Computed values

polar orthorhombic (Pca21) Hf0.5Zr0.5O2 with Er on 6.25% of the cation sites and compensating vacancies on 1.56% of the O sites, (111) film at -2% biaxial strain, one quasi-random Hf15Zr15Er2O63 cell, uniform polarization reversal through the tetragonal structure; DFT (LDA) (remark: the same calculation in r2SCAN+rVV10 missed its lab check; real films switch at far lower fields); intrinsic coercive field from the path's steepest slope (forward): 8.1 MV/cm; intrinsic coercive field from the path's steepest slope (backward): 7.3 MV/cm
vacancy-compensated Ba-doped Pca2₁ ZrO₂, Ba on 6.25% of cation sites and vacancies on 3.12% of O sites, (001) film at -2% biaxial strain, one quasi-random Zr30Ba2O62 cell, uniform polarization reversal with oxygen crossing the cation planes, through Pbcm; DFT-PBEsol (remark: the same calculation in r2SCAN+rVV10 missed its lab check; real films switch at far lower fields); intrinsic coercive field from the path's steepest slope (forward): 16.7 MV/cm; intrinsic coercive field from the path's steepest slope (backward): 14.3 MV/cm
vacancy-compensated Lu-doped Pca2₁ ZrO₂, Lu on 6.25% of cation sites and vacancies on 1.56% of O sites, (111) film at +2% biaxial strain, one quasi-random Zr30Lu2O63 cell, uniform polarization reversal through the tetragonal structure; r2SCAN+rVV10 (remark: this method missed its lab check; the tetragonal structure is distorted; real films switch at far lower fields); intrinsic coercive field from the path's steepest slope (forward): 5.5 MV/cm; intrinsic coercive field from the path's steepest slope (backward): 4.8 MV/cm
polar orthorhombic (Pca21) HfO2 with Gd on 12.5% of the cation sites, Si on 6.25% of the cation sites and compensating vacancies on 3.12% of the O sites, stress-free, one quasi-random Hf26Gd4Si2O62 cell, uniform polarization reversal with oxygen crossing the cation planes, through Pbcm; DFT (r2SCAN) (remark: the same calculation in r2SCAN+rVV10 missed its lab check; the polar phase is strongly distorted; real films switch at far lower fields); intrinsic coercive field from the path's steepest slope (forward): 23.6 MV/cm; intrinsic coercive field from the path's steepest slope (backward): 31.2 MV/cm
polar Pca2₁ phase of ZrO₂ with 6.25 cat.% Al and H on 3.12% of anion sites, stress-free, one quasi-random Zr30Al2O62H2 cell, uniform polarization reversal through the tetragonal structure; DFT (LDA) (remark: the same calculation in r2SCAN+rVV10 missed its lab check; real films switch at far lower fields); intrinsic coercive field from the path's steepest slope (forward): 11.1 MV/cm; intrinsic coercive field from the path's steepest slope (backward): 8.0 MV/cm
HfO₂ (polar orthorhombic, No. 29) doped with Y and Mo on 12.5% and 6.25% of the cation sites respectively, stress-free, one quasi-random Hf26Y4Mo2O64 cell, uniform polarization reversal through the tetragonal structure; DFT (r2SCAN) (remark: the same calculation in r2SCAN+rVV10 missed its lab check; probably an upper bound; real films switch at far lower fields); intrinsic coercive field from the path's steepest slope (forward): 11.0 MV/cm; intrinsic coercive field from the path's steepest slope (backward): 11.1 MV/cm
polar orthorhombic (Pca21) ZrO2, (101) film at -2% biaxial strain, uniform polarization reversal with oxygen crossing the cation planes, through Pbcm; r2SCAN+rVV10 (remark: this method missed its lab check; real films switch at far lower fields); intrinsic coercive field from the path's steepest slope (forward): 12.0 MV/cm; intrinsic coercive field from the path's steepest slope (backward): 12.0 MV/cm
vacancy-compensated Al-doped Pca2₁ HfO₂, Al on 12.5% of cation sites and vacancies on 3.12% of O sites, (001) film at 0% biaxial strain, one quasi-random Hf28Al4O62 cell, uniform polarization reversal with the polar and spacer layers swapping roles; DFT (r2SCAN) (remark: the same calculation in r2SCAN+rVV10 missed its lab check; a more distorted form of the stress-free polar phase is lower; real films switch at far lower fields); intrinsic coercive field from the path's steepest slope (forward): 5.0 MV/cm; intrinsic coercive field from the path's steepest slope (backward): 6.5 MV/cm
Ti-alloyed polar Pca2₁ Hf₀.₇₅Zr₀.₂₅O₂ with Ti on 3.12% of cation sites, stress-free, one quasi-random Hf23Zr8TiO64 cell, uniform polarization reversal through the tetragonal structure; DFT (r2SCAN) (remark: the same calculation in r2SCAN+rVV10 missed its lab check; real films switch at far lower fields); intrinsic coercive field from the path's steepest slope (forward): 15.0 MV/cm; intrinsic coercive field from the path's steepest slope (backward): 14.8 MV/cm
Ca and Ti co-doped wurtzite AlN (8.33% and 8.33% of cation sites, respectively), (0001) film at -1% biaxial strain, one quasi-random Al40Ca4Ti4N48 cell, uniform polarization reversal through the layered hexagonal structure; DFT (r2SCAN) (remark: the same calculation in r2SCAN+rVV10 missed its lab check; real films switch at far lower fields); intrinsic coercive field from the path's steepest slope (forward): 36.8 MV/cm; intrinsic coercive field from the path's steepest slope (backward): 35.9 MV/cm
polar orthorhombic (Pca21) HfO2 with Sr on 6.25% of the cation sites and compensating vacancies on 3.12% of the O sites, (111) film at 0% biaxial strain, one quasi-random Hf30Sr2O62 cell, uniform polarization reversal with oxygen crossing the cation planes, through Pbcm; r2SCAN+rVV10 (remark: this method missed its lab check; real films switch at far lower fields); intrinsic coercive field from the path's steepest slope (forward): 19.0 MV/cm; intrinsic coercive field from the path's steepest slope (backward): 18.1 MV/cm
Ca and Zr co-doped wurtzite AlN (16.7% and 16.7% of cation sites, respectively), (0001) film at +2% biaxial strain, one quasi-random Al32Ca8Zr8N48 cell, uniform polarization reversal through the layered hexagonal structure; DFT (LDA) (remark: the same calculation in r2SCAN+rVV10 missed its lab check; real films switch at far lower fields); intrinsic coercive field from the path's steepest slope (forward): 17.4 MV/cm; intrinsic coercive field from the path's steepest slope (backward): 17.1 MV/cm
polar orthorhombic (Pca21) HfO2 with Y on 6.25% of the cation sites and Nb on 6.25% of the cation sites, (001) film at -2% biaxial strain, one quasi-random Hf28Y2Nb2O64 cell, uniform polarization reversal with the polar and spacer layers swapping roles; DFT (LDA) (remark: the same calculation in r2SCAN+rVV10 missed its lab check; real films switch at far lower fields); intrinsic coercive field from the path's steepest slope (forward): 15.8 MV/cm; intrinsic coercive field from the path's steepest slope (backward): 17.3 MV/cm
polar orthorhombic (Pca21) HfO2 with Ba on 6.25% of the cation sites and W on 6.25% of the cation sites, stress-free, one quasi-random Hf28Ba2W2O64 cell, uniform polarization reversal with oxygen crossing the cation planes, through Pbcm; DFT (r2SCAN) (remark: the same calculation in r2SCAN+rVV10 missed its lab check; real films switch at far lower fields); intrinsic coercive field from the path's steepest slope (forward): 17.3 MV/cm; intrinsic coercive field from the path's steepest slope (backward): 13.8 MV/cm
ZrO₂ (polar orthorhombic, No. 29) doped with Y and W on 6.25% and 3.12% of the cation sites respectively, stress-free, one quasi-random Zr29Y2WO64 cell, uniform polarization reversal through the tetragonal structure; DFT (LDA) (remark: the same calculation in r2SCAN+rVV10 missed its lab check; real films switch at far lower fields); intrinsic coercive field from the path's steepest slope (forward): 13.3 MV/cm; intrinsic coercive field from the path's steepest slope (backward): 11.2 MV/cm
wurtzite AlN with Zn on 16.7% of the cation sites and Ti on 16.7% of the cation sites, (0001) film at -1% biaxial strain, one quasi-random Al32Zn8Ti8N48 cell, uniform polarization reversal through the layered hexagonal structure; r2SCAN+rVV10 (remark: this method missed its lab check; real films switch at far lower fields); intrinsic coercive field from the path's steepest slope (forward): 32.9 MV/cm; intrinsic coercive field from the path's steepest slope (backward): 32.2 MV/cm